Computed values

According to HISS, an O vacancy with added N near the interface of monoclinic HfO2(001) on amorphous SiO2 (0.6 Å into the amorphous SiO2 from interface 1) (remark: one site in one model; the defect moves or rebonds away from this site; includes a wider rearrangement of the stack; its depth differs with its charge; the same calculation in HSE06 missed its lab check) has a transition level above valence band of monoclinic HfO2 (+2/+1) of 2.34 eV.